Computed values

formula	space group	case	functional	theoretical minimum vertical band gap [eV]
Cd2ZnS2Te	Imm2	-	LDA	0.296
ordered In0.2Al0.8Sb	Imm2	(001) in-plane biaxial strain of +3%	PBEsol	0.722
Cu2InScO4	P2/m	-	DD-PBE0	3.088
ordered TlGaSe1.5Te0.5	R3m	(0001) in-plane biaxial strain of +0.8%	PBE0+SOC	0.865
scheelite ZrGeO4	-	external pressure of 10 GPa	PBEsol	4.211
RbC	P-62m	-	HSE06	4.653
In5SnSb3Te	P1	-3.6% uniaxial strain along [010], other dimensions held	HSEsol	0.266
Al2Te2ClBr	Cm	-	TASK	3.692